According to HSE06, N on O's site in monoclinic HfO2 (P21/c) (on the O site with 3 Hf neighbours at a mean 2.08 Å, net spin 0 μB at charge +1 and 1 μB at charge 0) (remark: one charge is never the lowest (negative U); a lower electronic state was found; one vibration describes it poorly; such values missed their lab check) has a mean number of phonons emitted (Huang–Rhys factor) on relaxing in charge state +1 from the charge 0 geometry of 32, an effective vibrational quantum ħΩ at charge +1 along the generalized coordinate Q between charge states +1 and 0 of 68 meV and an effective vibrational quantum ħΩ at charge 0 along the generalized coordinate Q between charge states +1 and 0 of 36 meV.